Calculated properties

r2SCAN+rVV10 gives the band of the rock of CH3 bonded to Al (the lower in wavenumber of 2 such; 2 modes per cell) at the reacting site after the step Si-H* + AlMe3 → Si-AlMe2* + CH4 on H-terminated Si(100)-(2×1) (one H per dimer atom) (1.2 nm² supercell) (remark: the product may have lower forms) a harmonic wavenumber of the lowest mode in the band of 610 1/cm and a maximum harmonic wavenumber among the band's modes of 640 1/cm.
r2SCAN+rVV10 predicts that the band of the wag of CH2 bonded to C and N (mixed with the umbrella of CH3 bonded to C; 4 modes per cell) at the reacting site after the step O-H* + Hf(NEt2)4 → O-Hf(NEt2)3* + HNEt2 on α-cristobalite SiO2(101) with 4.9 single silanols per nm² (1.6 nm² cell) (remark: such values missed their lab check in r2SCAN+rVV10; the product may have lower forms) has a harmonic wavenumber of the lowest mode in the band of 1359 1/cm and a maximum harmonic wavenumber among the band's modes of 1401 1/cm.
r2SCAN+rVV10 predicts that the band of the Si-N stretch of NH2 bonded to Si (mixed with the motion of the slab's own bonds; 5 modes per cell) at the reacting site before the step N-H* + Hf(NEtMe)4 → N-Hf(NEtMe)3* + HNEtMe on β-Si$_{3}$N$_{4}$(0001) covered with NH$_{2}$ (6.0 nm⁻²) and NH (6.0 nm⁻²) (1.5 nm² supercell) (remark: such values missed their lab check in r2SCAN+rVV10) has a harmonic wavenumber of the lowest mode in the band of 824 1/cm, a maximum harmonic wavenumber among the band's modes of 848 1/cm, a harmonic vibrational frequency for an electric field normal to the surface of 848 1/cm and a harmonic frequency for in-plane polarization of 831 1/cm.
r2SCAN+rVV10 gives the band of the skeletal bend at C bonded to Ni and O (mixed with the skeletal bend at Ni bonded to three C and three Ru; 2 modes per cell) at the reacting site after the step Ni(CO)4 → Ni(CO)3* + CO* on adsorbate-free Ru(0001) (1.0 nm² supercell) (remark: such values missed their lab check in r2SCAN+rVV10; the product may have lower forms) a harmonic wavenumber of the lowest mode in the band of 364 1/cm and a maximum harmonic wavenumber among the band's modes of 376 1/cm.
r2SCAN+rVV10 predicts that the band of the rock of CH3 bonded to C (mixed with the twist of CH2 bonded to C and Zn; the lower in wavenumber of 2 such; 2 modes per cell) at the reacting site after the step O-H* + ZnEt2 → O-ZnEt* + C2H6 on hydroxylated m-HfO$_{2}$(-111) (2.3 terminal OH and 2.3 μ-OH per nm²) (1.3 nm² supercell) (remark: such values missed their lab check in r2SCAN+rVV10; the product may have lower forms) has a harmonic wavenumber of the lowest mode in the band of 926 1/cm and a maximum harmonic wavenumber among the band's modes of 956 1/cm.
r2SCAN+rVV10 predicts that the band of the C-H stretch of CH3 bonded to N (the lower in wavenumber of 2 such; 2 modes per cell) at the reacting site after the step SiMe3* → SiMe2* + Me* (earlier: SiMe3(NMe2) dissociates at its bond to NMe2) on adsorbate-free Ir(111) (1.0 nm² supercell) (remark: such values missed their lab check in r2SCAN+rVV10; the product may have lower forms) has a harmonic wavenumber of the lowest mode in the band of 2837 1/cm and a maximum harmonic wavenumber among the band's modes of 2851 1/cm.
r2SCAN+rVV10 predicts that the band of the bend of CH bonded to two C and Ru (the 6th highest in wavenumber of 6 such; 3 modes per cell) at the reacting site after the step RuCp2 → Ru(C5H5)* + C5H5* on adsorbate-free Ta(110) (1.2 nm² supercell) (remark: such values missed their lab check in r2SCAN+rVV10; the product may have lower forms) has a harmonic wavenumber of the lowest mode in the band of 780 1/cm and a maximum harmonic wavenumber among the band's modes of 794 1/cm.
r2SCAN+rVV10 predicts that the band of the antisymmetric C-H stretch of CH3 bonded to N (mixed with the C-H stretch of CH3 bonded to N; the 3rd highest in wavenumber of 3 such; 2 modes per cell) at the reacting site after the step Hf(NMe2)4 → Hf(NMe2)3* + NMe2* on uncovered AlN(10-10) (0.9 nm² supercell) (remark: the product may have lower forms) has a harmonic wavenumber of the lowest mode in the band of 2945 1/cm, a maximum harmonic wavenumber among the band's modes of 2960 1/cm, a harmonic vibrational frequency for an electric field normal to the surface of 2959 1/cm and a harmonic frequency for in-plane polarization of 2948 1/cm.
r2SCAN+rVV10 gives the band of the rock of CH3 bonded to N (mixed with the antisymmetric deformation of CH3 bonded to N; the highest in wavenumber of 3 such; 4 modes per cell) at the reacting site after the step Hf(NMe2)4 → Hf(NMe2)3* + NMe2* on adsorbate-free Al(111) (1.1 nm² supercell) (remark: such values missed their lab check in r2SCAN+rVV10; the product may have lower forms) a harmonic wavenumber of the lowest mode in the band of 1229 1/cm and a maximum harmonic wavenumber among the band's modes of 1273 1/cm.
r2SCAN+rVV10 predicts that the band of the antisymmetric deformation of CH3 bonded to N (12 modes per cell) at the reacting site after the step O-H* + Hf(NMe2)4 → O-Hf(NMe2)3* + HNMe2 on Si$_{0.5}$Ge$_{0.5}$(100), with OH on each dimer's Si and H on its Ge, on alternate sides of the row (1.2 nm² supercell) (remark: one random arrangement of the alloy; the product may have lower forms) has a harmonic wavenumber of the lowest mode in the band of 1438 1/cm and a maximum harmonic wavenumber among the band's modes of 1508 1/cm.
r2SCAN+rVV10 predicts that the band of the S-H stretch of SH bonded to Hf and Zn (2 modes per cell) at the reacting site after the step S-H* + HfCl4 → S-HfCl3* + HCl on cubic (zinc-blende) ZnS(110) with H$_{2}$S adsorbed two-thirds molecularly and one-third dissociatively as SH and H, at one molecule per surface Zn site (1.2 nm² supercell) (remark: the product may have lower forms) has a harmonic wavenumber of the lowest mode in the band of 2668 1/cm and a maximum harmonic wavenumber among the band's modes of 2673 1/cm.
r2SCAN+rVV10 gives the band of the skeletal bend at CH bonded to two C and three Mo (the 2nd highest in wavenumber of 5 such; 2 modes per cell) at the reacting site after the step Pt(MeCp)Me3 → Pt(MeCp)Me2* + Me* on bare Mo(110) (1.1 nm² cell) (remark: such values missed their lab check in r2SCAN+rVV10; other bonds also changed, which the equation doesn't show; the product may have lower forms) a harmonic wavenumber of the lowest mode in the band of 537 1/cm and a maximum harmonic wavenumber among the band's modes of 564 1/cm.
r2SCAN+rVV10 predicts that the band of the antisymmetric deformation of CH3 bonded to Si (mixed with the umbrella of CH3 bonded to N; 6 modes per cell) at the reacting site after the step SiMe3(NMe2) → SiMe3* + NMe2* on bare Rh(111) (1.0 nm² cell) (remark: such values missed their lab check in r2SCAN+rVV10; the product may have lower forms) has a harmonic wavenumber of the lowest mode in the band of 1408 1/cm and a maximum harmonic wavenumber among the band's modes of 1443 1/cm.
r2SCAN+rVV10 predicts that the band of the antisymmetric deformation of CH3 bonded to Si (mixed with the antisymmetric deformation of CH3 bonded to N; 4 modes per cell) at the reacting site before the step O-H* + O-SiMe2(NMe2)* → (O)2SiMe2* + HNMe2 (earlier: SiMe2(NMe2)2 binds at O-H and loses NMe2 as HNMe2) on hydroxylated α-Al$_{2}$O$_{3}$(0001) surface with 15.3 bridging OH groups per nm² (1.4 nm² supercell) (remark: such values missed their lab check in r2SCAN+rVV10) has a harmonic wavenumber of the lowest mode in the band of 1444 1/cm and a maximum harmonic wavenumber among the band's modes of 1476 1/cm.
r2SCAN+rVV10 predicts that the band of the rock of CH3 bonded to Si (mixed with the antisymmetric Si-C stretch of CH3 bonded to Si; the lower in wavenumber of 2 such; 2 modes per cell) at the reacting site after the step O-H* + SiMe3(NMe2) → O-SiMe3* + HNMe2 on OH-terminated monoclinic ZrO$_{2}$(-111) (4.5 bridging OH nm⁻²) (1.3 nm² supercell) (remark: such values missed their lab check in r2SCAN+rVV10; the product may have lower forms) has a harmonic wavenumber of the lowest mode in the band of 750 1/cm and a maximum harmonic wavenumber among the band's modes of 763 1/cm.